r²SCAN+rVV10 run on N₃₄Si₆₆ glass (mass density 3.3 g cm⁻³) (remark: a learned potential made the glass; the glass is under strong stress; this method failed its lab check; its conductivities tend to be low) finished: Allen-Feldman thermal conductivity (600 K) = 1.21 W/(m K)